Calculated properties

According to LAK on r²SCAN geometries, an O atom (bonded to 2 In and 2 Zn; 3.54 Å from the defect) at interstitial H (charge -1; as H on metal; nearest metals Ga at 1.6 Å, In at 2.9 Å, Zn at 2.9 Å, In at 3.1 Å and Zn at 3.1 Å) in amorphous InGaZnO4 of low density (4.75 g/cm³) (remark: such values missed their lab check; a learned potential made the glass; the structure isn't a minimum in HSE06; usually not the lowest form at this charge; includes a lasting rearrangement of the glass) has a ¹⁷O C_Q of 2.50 MHz.
At the rev-vdW-DF2 on r²SCAN+rVV10 geometries level, the reaction Si-O + HCl → Si-Cl + H-O of one molecule with one Si-O bond in amorphous SiO2 with one OH group to six Si (modelled as Si36O75H6) (lowest found in a search over such bonds) (remark: the same calculation in r2SCAN+rVV10 missed its lab check on reaction energies; the glass is a bond-switching model) shows a ΔrE relative to the infinitely separated molecule and glass, negative if exoergic of -0.28 eV.
According to rev-vdW-DF2, CH₄ adsorbed on CHC-precovered Rh(111) with 4.0 CHC per nm² (1.01 nm² cell) (remark: this method missed its lab check on clean surfaces; the surface itself rearranges) has a ΔE_ads (negative for stable adsorption) of -0.22 eV and an adsorption energy difference from the bare surface (positive if weaker) of -0.08 eV.
At the PBE0-D3(BJ) level, the gas-phase reaction SiMe3(OMe) → SiHMe3 + HCHO shows a transition-state imaginary wavenumber (magnitude) of 465 cm^-1, a breaking C-H bond length in the transition state of 1.370 Å, a breaking Si-O bond length in the transition state of 2.247 Å and a Si···H separation in the TS structure for the nascent bond of 1.626 Å.
At the DFT (r2SCAN) level, In-substituted Si₃Ge (P-4m2, 0.694% of Si atoms replaced, dopant density 2.5×10²⁰ cm⁻³) (ordered alloy, periodic array of neutral dopants, site beside 2 Si and 2 Ge, at the undoped r2SCAN lattice, site symmetry mm2, no spin-orbit coupling) (remark: not checked against measurements; another form is close in energy, and other methods may prefer it) shows a free-hole count per dopant of 1.
According to RPBE//rev-vdW-DF2, the reaction Zn(C2H5)(dmap)* → Zn(dmap)* + C2H5* on Cu(111) (dmap: 1-dimethylamino-2-propoxide) has a transition-state energy relative to the gas-phase reactant of 0.74 eV.
At the DFT (PBEsol) level, polar orthorhombic (Pca21) HfO2 with Ba on 6.25% of the cation sites and compensating vacancies on 3.12% of the O sites (stress-free, one quasi-random Hf30Ba2O62 cell, lowest unconstrained path found for polarization reversal in 32 formula units) (remark: not checked against measurements) shows a ferroelectric switching barrier of 25.0 meV per formula unit.
According to hybrid DFT (HSE06), gamma-NiZrH₃ (r2SCAN structure, axes a < c < b) has a ballistic-limit conductance per cross-sectional area, current crossing the (001) plane of 0.451 ×10¹⁵ S/m², a ballistic-limit conductance per cross-sectional area, current crossing the (100) plane of 0.575 ×10¹⁵ S/m², a ballistic-limit conductance per cross-sectional area, current crossing the (010) plane of 0.430 ×10¹⁵ S/m², a ballistic-limit conductance per cross-sectional area, current crossing the (110) plane of 0.571 ×10¹⁵ S/m², a ballistic-limit conductance per cross-sectional area, current crossing the (101) plane of 0.565 ×10¹⁵ S/m² and a ballistic-limit conductance per cross-sectional area, current crossing the (011) plane of 0.445 ×10¹⁵ S/m².
At the r²SCAN+rVV10 level, (Lu,Nb)-codoped HfO₂ in the non-polar Pbcn phase, with Lu on 12.5% and Nb on 12.5% of cation sites (stress-free, one quasi-random Hf24Lu4Nb4O64 cell) shows a cell volume per cation of 36.57 Å^3.
According to hybrid DFT (HSE06), a N interstitial in 4H-carborundum (4H polytype, charge +2, spin 1/2, about Cs symmetry, nucleus: Si with 4 C at 1.84 to 1.90 Å, 2.67 Å from the atom with the most spin) (remark: the isotropic part lacks core polarization) has an isotropic HFCC of ²⁹Si of -32.2 MHz and a ²⁹Si dipolar hyperfine coupling T (A∥ = a_iso + 2T) of -13.6 MHz.
At the transition-state theory on rev-vdW-DF2//r²SCAN+rVV10 level, the reaction Mo(CO)6 → Mo(CO)5* + CO* at a full inhibitor layer of benzaldehyde (bound by benzaldehyde → C7H5O* + ½ H2; 2.0 per nm²) on bare W(110) slab (1.48 nm² cell, gas at 10 Pa) (remark: not checked against measurements; from a constrained structure, not a true saddle; with estimated vibrations) shows a log10(r_net / s⁻¹) per site at 150 °C, competing reactions neglected of -6.2, a log10(r_net / s⁻¹) per site at 250 °C, competing reactions neglected of -5.5 and a log10(r_net / s⁻¹) per site at 350 °C, competing reactions neglected of -5.2.
At the DFT (r2SCAN) level, a H interstitial in wurtzite gallium(III) nitride (P6₃mc) (charge +1, C3v symmetry, local vibrational mode: the 2nd highest of 2, mostly of atoms other than the defect's H, 2-fold degenerate, in a phonon gap) (remark: its lab check passed, but had no case like this) shows a harmonic frequency ω of 493 cm^-1 and a harmonic frequency from the reduced set of displacements used to compare functionals of 505 cm^-1.